{"compound": "trigonal CaAs2O6", "space_group": "No. 162", "method": "MACE-MPA-0 (machine-learned potential)", "cell volume per atom [Å³ per atom]": 12.0}
{"compound": "Ba2N2Br", "space_group": "C2/c", "system": "-0.8% uniaxial strain along [100]", "method": "HISS", "calculated energy band gap [eV]": 0.00}
{"compound": "Rh2AgIn3", "space_group": "P4/mmm", "method": "r2SCAN", "density of states within about 0.2 eV of the Fermi energy [states/eV per atom]": 0.398, "isotropically averaged Drude plasma energy [eV]": 5.235, "in-plane Drude plasma frequency [eV]": 4.954, "Drude plasma energy ħω_p along the c axis [eV]": 5.757, "directionally averaged resistivity–mean free path product [10⁻¹⁶ Ω m²]": 13.76, "ρλ perpendicular to the c-axis [10⁻¹⁶ Ω m²]": 15.08}
{"compound": "monoclinic cesium gold oxide (CsAuO2)", "space_group": "No. 12", "method": "mBJ", "remark": "doubtful", "average electron effective mass [mₑ]": 1.83}
{"compound": "monoclinic Na2Ga2O2SSe", "space_group": "No. 6", "system": "-2% equibiaxial strain in (001)", "method": "evGW0@r²SCAN", "calculated energy band gap [eV]": 4.50}
{"compound": "CaGaH5", "space_group": "P21", "system": "+3% biaxial strain in the (001) plane", "method": "HSE06", "cell volume per atom [Å³ per atom]": 11.1}
{"compound": "trigonal Mg2Al2S2Se3", "space_group": "No. 164", "system": "uniaxially strained by -4.5% along [1-100]", "method": "r²SCAN+D3(BJ)", "remark": "without LO-TO splitting", "maximum zone-center phonon frequency (no LO-TO splitting) [cm-1]": 588}
{"compound": "hexagonal Mg4IrCuSn2 intermetallic", "space_group": "No. 187", "method": "PET-OMAD-S (machine-learned potential)", "remark": "without LO-TO splitting", "maximum zone-center phonon frequency (no LO-TO splitting) [cm-1]": 290}
{"compound": "trigonal rubidium lithium tin chloride (RbLiSnCl6)", "space_group": "No. 149", "system": "+1.6% equibiaxial strain in (0001)", "method": "PBEsol", "total energy per atom referenced to zero strain [meV/atom]": 1.222, "direction-averaged in-plane stress σip (positive for tension) [GPa]": 0.407}
{"compound": "rhombohedral strontium cadmium tin oxide (SrCdSn2O6)", "space_group": "No. 146", "method": "PBEsol+D3(BJ)", "remark": "doubtful: it includes the strain energy of another functional's geometry", "formation energy from the elements [eV per atom]": -1.99}
{"compound": "monoclinic MgCu2SnOSe3", "space_group": "No. 8", "method": "HSE06", "calculated energy band gap [eV]": 0.61}
{"compound": "monoclinic SrBrI", "space_group": "No. 12", "method": "r²SCAN+rVV10", "⟨d⟩ from the Sr site to its 6 NNs [angstrom]": 3.167}
{"compound": "tetragonal Cs2PbCl2At2", "space_group": "No. 139", "system": "under 6 GPa pressure", "method": "BEEF-vdW", "cell volume per atom [Å³ per atom]": 37.6}
{"compound": "monoclinic La3AsPSe", "space_group": "No. 15", "method": "r2SCAN", "formation energy from the elements [eV per atom]": -2.04}
{"compound": "triclinic K4H4TeS3", "space_group": "No. 1", "method": "r2SCAN", "cell volume per atom [Å³ per atom]": 23.5}
{"compound": "Y2RuZn2", "space_group": "I4/mmm", "method": "PET-OMat-S (machine-learned potential)", "single-crystal elastic constant C44 [GPa]": 32.27, "Poisson's ratio (Voigt–Reuss–Hill average)": 0.319, "vL (polycrystal) [km s⁻¹]": 4.070, "transverse wave speed cT in a polycrystalline solid [km s⁻¹]": 2.099, "elastic-constant Debye temperature TD [K]": 255.9}